Calculated properties

We ran WC on AsCuS2 (P3m1, trigonal) and found that its calculated lowest direct bandgap is 0.809 eV.

When Sr2ZrSnO6 (I4/m, tetragonal) (using the Ba2ZrSnO6 cell parameters) is calculated with PBE0@PBE, the calculated lowest direct bandgap is 6.201 eV.